Simulation summary

r2SCAN gives CaGaGe (space group P6₃/mmc, hexagonal) a ρa(300 K) of 140 uOhm cm and a c-axis resistivity at 300 K of 76 uOhm cm.